Calculated properties

crystal, space group, case, theory, remark, result
trigonal ordered CdTe0.5S0.5, P3m1, -, r2SCAN+rVV10, -, net magnetization 0.00 μB per atom
tetragonal manganese zinc nitride Mn7ZnN2, P4/mmm, -, DFT (r2SCAN), -, bulk modulus B 135 GPa
orthorhombic Ba2SiS4, Pnma, (001)-oriented surface, r2SCAN+rVV10, -, EA (semi-local DFT) 1.26 eV; semilocal IP 4.76 eV
tetragonal ordered ZnTe0.75Se0.25, I-42m, (102)-oriented surface, DFT (r2SCAN), "on (102), C next to Zn, H to Te", DFT-r2SCAN energy of side-by-side CH4 dissociation products 1.73 eV